DFT results

compound	space group	system	method	remark	result	expt.
ordered Hf0.5Ti0.5NBr	P2_1/m, monoclinic	-	r2SCAN+rVV10	doubtful: it includes the strain energy of another functional's geometry	enthalpy of formation -1.92 eV atom⁻¹	-
ordered Zr0.5Ti0.5O2	Pmn2_1, orthorhombic	(100) face, t_film = 7.8 Å	r2SCAN meta-GGA	-	electron affinity 3.34 eV	-
Mo2VReS8	Pmm2	-	rev-vdW-DF2	-	DOS near EF (about ±0.4 eV) 0.428 states/eV per atom	-
W2Se3S	Cm	sheet, 2 layers	DFT (PBE)	-	theoretical minimum direct energy gap 1.303 eV	-
wurtzite aluminum nitride	-	-	HSE06 hybrid DFT	-	theoretical band-gap energy 5.38 eV	band gap 6.2 eV (wurtzite, 300 K, direct)
ScHfCN	R3m	-	DFT (PBE)	doubtful: the average over energy may be far from the value at the Fermi level itself, and can even change the other way	DOS near EF (about ±0.4 eV) 0.114 states/eV per atom	-
ordered Sc0.8Al0.2N	I4/mmm, tetragonal	(110) face, t_film = 8.9 Å	DFT (PBE)	-	ionization potential (IP) 3.57 eV	-
TiAu4	I4/m, tetragonal	(110) face, t_film = 13.6 Å	DFT-LDA	-	WF 5.41 eV	-
Sn2Sb2Se5	Cm, monoclinic	(010) face, t_film = 5.9 Å	r2SCAN meta-GGA	doubtful: it includes the strain energy of another functional's geometry	γ_surf 0.07 J/m2	-
InGaBAs3	P3m1, trigonal	-	DFT (PBE)	-	cell parameter a 3.950 Å; lattice parameter c 9.870 Å; calculated density 5.232 g/cm^3; mean nearest-neighbor separation 2.325 Å; closest atom–atom distance 2.061 Å	-
GeSi5	Imm2, orthorhombic	(010) face, 17.4 Å film with H-terminated surfaces	DFT (PBE)	-	electron affinity 3.73 eV	-
SrAuAs	P6_3/mmc, hexagonal	-	DFT (PBE)	-	cell volume per atom 25.4 A^3/atom	-